DFT results

PBEsol run on chalcopyrite AgGaSe2 in I-42d, Cd_Ag defect, site fraction 1/10 finished: substitution energy = 0.08 eV
optB86b-vdW run on Pb3SSeTe in C2/m finished: computed energy band gap = 0.37 eV
optB88-vdW run on Rb2WClI4Br in I4mm (remark: doubtful: it includes the strain energy of another functional's geometry) finished: E_form = -1.18 eV atom⁻¹
r2SCAN run on MgPt5Sn in P4/mmm, neutral Mg_Pt defect (12-fold site), 28 atoms/cell finished: density of states within about 0.4 eV of the Fermi energy = 0.443 states/eV per atom